Task: estimate the r2SCAN+rVV10 result for tetragonal NaZn2GaTe4 (I-42m, #121).
Answer: share of the equilibrium shape on {001} 1 %